Computed values

Task: estimate the r²SCAN result for BaSnO2 [Pma2].
Answer: hole effective mass m<sub>h</sub>* harmonically averaged over directions 0.612 m0

Task: estimate the mBJ result for HfZr<sub>2</sub>TiO<sub>8</sub> [No. 121] (-1.5% strain applied along the [100] axis).
Answer: hole effective mass m<sub>h</sub>* harmonically averaged over directions 1.880 m0

Q: What does GGA-PBE give for GeBiSb<sub>3</sub>Te<sub>7</sub> [No. 156]?
A: The hole effective mass m<sub>h</sub>* harmonically averaged over directions is 0.086 m0.

Task: estimate the rSCAN result for cubic LAO ((111) biaxial strain, ε = -2.4%) (remark: doubtful).
Answer: hole effective mass m<sub>h</sub>* harmonically averaged over directions 0.907 m0

Task: estimate the GGA-PBE result for ZrHfO<sub>4</sub> [No. 115] (3 GPa) (remark: doubtful).
Answer: hole effective mass m<sub>h</sub>* harmonically averaged over directions 1.605 m0

Q: What does GGA-PBEsol give for SnSi<sub>5</sub>C<sub>6</sub> [No. 8] ((001) biaxial strain, ε = -2.4%)?
A: The hole effective mass m<sub>h</sub>* harmonically averaged over directions is 0.748 m0, the energy difference ΔE with respect to the unstrained lattice is 19.35 meV per atom and the half-trace of the in-plane stress tensor (compression negative) is -11.73 GPa.

Task: estimate the PBE+D3(BJ) result for Ga<sub>5</sub>Al<sub>3</sub>Te<sub>8</sub> [No. 156].
Answer: hole effective mass m<sub>h</sub>* harmonically averaged over directions 0.217 m0

Task: estimate the rVV10 result for AlBP<sub>2</sub> [No. 187] (remark: doubtful: the gap is so narrow that the bands may be inverted).
Answer: hole effective mass m<sub>h</sub>* harmonically averaged over directions 0.714 m0

Q: What does r²SCAN give for 3R-gallium selenide ((0001) biaxial strain, ε = +2%)?
A: The hole effective mass m<sub>h</sub>* harmonically averaged over directions is 0.261 m0.
When GaSe (phase not stated) is measured, the hole mass is 0.5 m_e (density-of-states, approximate value, p-type, Hall constant).

Q: What does GGA-PBEsol give for RbNaO<sub>8</sub>I<sub>2</sub> [No. 166] (remark: doubtful)?
A: The hole effective mass m<sub>h</sub>* harmonically averaged over directions is 4.044 m0.

Task: estimate the r²SCAN result for a sheet of Sn<sub>2</sub>PNCl<sub>2</sub>.
Answer: hole effective mass m<sub>h</sub>* harmonically averaged over directions 0.272 m0

Q: What does GGA-PBE give for ScGaO3 [Cm] (-2.4% biaxial strain in the (010) plane, other dimensions held) (remark: doubtful)?
A: The hole effective mass m<sub>h</sub>* harmonically averaged over directions is 2.214 m0.